monoclinic ZrO2 in P21/c, N on O's site next to Nb on Zr's site, in its lowest form at each charge | DFT-r2SCAN (remark: the pair may not be bound; the supercell may bias an open shell's anisotropy; not checked against measurements) | rate of change of the formation energy with equibiaxial tensile strain in (001), charge -2, Fermi level at the top of the valence band -101 meV/% | strain sensitivity of the charged-state formation energy at the VBM, q = -2, uniaxial tensile stress along [100], signed per unit tensile strain -111 meV/%
rutile stannic oxide, defect pair of an Al atom occupying a Sn lattice site and an In atom occupying a Sn lattice site, lowest formation energy configuration for each q | DFT-r2SCAN (remark: the supercell may bias an open shell's anisotropy; not checked against measurements) | rate of change of the formation energy with equibiaxial tensile strain in (001), charge -1, Fermi level at the top of the valence band 18 meV/% | strain sensitivity of the charged-state formation energy at the VBM, q = -1, uniaxial tensile stress along [100], signed per unit tensile strain 4 meV/%